| formula | case | method | remark | result |
|---|---|---|---|---|
| α-cristobalite SiO2(101) surface with a single-silanol density of 4.9 nm⁻² | reaction O-Mo(NMe2)3* + H2O → O-Mo(NMe2)2(OH)* + HNMe2 (co-reactant's ligand exchange; following O-H* + Mo(NMe2)4 → O-Mo(NMe2)3* + HNMe2; the grafted Mo is bonded to one O of the surface), 1.63 nm² supercell | transition-state theory on HSE06-D3(BJ)//r²SCAN+rVV10 | r2SCAN+rVV10 missed its lab check on barriers; a lower path may exist; the products lie above the transition state | log10 of the reaction rate per free site in s⁻¹ from the gas at 1 Torr and 100 °C 4.1; log10 of the reaction rate per free site in s⁻¹ from the gas at 1 Torr and 200 °C 3.4; log10 of the reaction rate per free site in s⁻¹ from the gas at 1 Torr and 300 °C 3.0; log10 of the reaction rate per free site in s⁻¹ from the gas at 1 Torr and 400 °C 2.7; log10 of the surface reaction rate constant in s⁻¹, starting from the adsorbed state, at 100 °C 7.8; log10 of the surface reaction rate constant in s⁻¹, starting from the adsorbed state, at 200 °C 8.6 |
| F-terminated Si(110) (one F per surface Si atom) | etch step (*Si)(*SiF)2SiF + MeOH(g) → (*Si)(*SiF)2Si(OCH3) + HF(g) (MeOH replacing F), cell area 1.25 nm² | transition-state theory on HSE06-D3(BJ)//r²SCAN+rVV10 with a CCSD(T) cluster correction | r2SCAN+rVV10 missed its lab check on barriers | log10 of the reaction rate per free site in s⁻¹ from the gas phase at 1 Torr and 25 °C -14.1; log10 of the reaction rate per free site in s⁻¹ from the gas phase at 1 Torr and 250 °C -7.6; log10 of the reaction rate per free site in s⁻¹ from the gas phase at 1 Torr and 600 °C -3.9; log10 k (k in s⁻¹, reaction from the adsorbed state, 25 °C) -9.4; log10 k (k in s⁻¹, reaction from the adsorbed state, 250 °C) -0.2; log10 k (k in s⁻¹, reaction from the adsorbed state, 600 °C) 4.7 |
| clean Si(001)-(2×1) surface | reaction Si2H6(g) → Si2H5* + H* (dissociative adsorption; Si2H5 goes to the Ge atom and H to the Si atom) at the two atoms of one dimer (bare Si and bare Ge), 2.36 nm² supercell | transition-state theory on rev-vdW-DF2//r²SCAN+rVV10 | r2SCAN+rVV10 missed its lab check on barriers | log10 of the reaction rate per free site in s⁻¹ from the gas at 1 Torr and 400 °C 2.4; log10 of the reaction rate per free site in s⁻¹ from the gas at 1 Torr and 600 °C 2.1; log10 of the reaction rate per free site in s⁻¹ from the gas at 1 Torr and 800 °C 2.0; log10 of the reaction rate per free site in s⁻¹ from the gas at 1 Torr and 1000 °C 2.0; log10 of the surface reaction rate constant in s⁻¹, starting from the adsorbed state, at 400 °C 8.8; log10 of the surface reaction rate constant in s⁻¹, starting from the adsorbed state, at 600 °C 9.4 |
| amorphous Si3N4 with 4.3 F and 4.3 NH per nm² | etch step (*N)SiF3 + FNO(g) → *N(NO) + SiF4(g) (FNO breaking the last Si-N back bond; once the site has reacted with 2 HF), at the Si that starts bonded to F at 1.57, F at 1.58, F at 1.58 and N at 1.67 Å, whose 1.67 Å bond breaks, 1.16 nm² cell | transition-state theory on HSE06-D3(BJ)//r²SCAN+rVV10 | r2SCAN+rVV10 missed its lab check on barriers; a lower path may exist; its edge-sharing tetrahedra may be unusually reactive; one patch of a glass that a learned potential made; one site of one small amorphous model; the surface is metastable, as it has a lower form | log10 of the reaction rate per free site in s⁻¹ from the gas phase at 1 Torr and 25 °C -4.8; log10 of the reaction rate per free site in s⁻¹ from the gas phase at 1 Torr and 250 °C -2.5; log10 of the reaction rate per free site in s⁻¹ from the gas phase at 1 Torr and 600 °C -1.0; log10 k (k in s⁻¹, reaction from the adsorbed state, 25 °C) 1.9; log10 k (k in s⁻¹, reaction from the adsorbed state, 250 °C) 5.9; log10 k (k in s⁻¹, reaction from the adsorbed state, 600 °C) 8.1 |
| 4H-SiC(000-1) that is otherwise covered with H | reaction C2H2(g) → C2H2* (addition to dangling bonds; one C atom bonds to each site) at two neighbouring top atoms (bare C and bare C), 0.98 nm² supercell | transition-state theory on r²SCAN+rVV10 | this method missed its lab check on barriers; a spin crossing wasn't calculated; its electronic state is in doubt | log10 of the reaction rate per free site in s⁻¹ from the gas at 1 Torr and 1100 °C 3.9; log10 of the reaction rate per free site in s⁻¹ from the gas at 1 Torr and 1350 °C 3.9; log10 of the reaction rate per free site in s⁻¹ from the gas at 1 Torr and 1600 °C 4.0 |
| H-covered Ge(111) | reaction Si3H8(g) + H* → Si2H5* + SiH4(g) (exchange with a surface group; the molecule's Si atom gives one of its own H atoms to the leaving group, and takes the surface's) at a surface Ge atom, 1.25 nm² cell | transition-state theory on r²SCAN+rVV10 | not checked against measurements | log10 of the reaction rate per free site in s⁻¹ from the gas at 1 Torr and 300 °C -11.4; log10 of the reaction rate per free site in s⁻¹ from the gas at 1 Torr and 400 °C -9.5; log10 of the reaction rate per free site in s⁻¹ from the gas at 1 Torr and 500 °C -8.1; log10 of the surface reaction rate constant in s⁻¹, starting from the adsorbed state, at 300 °C -2.4; log10 of the surface reaction rate constant in s⁻¹, starting from the adsorbed state, at 400 °C -0.2; log10 of the surface reaction rate constant in s⁻¹, starting from the adsorbed state, at 500 °C 1.4 |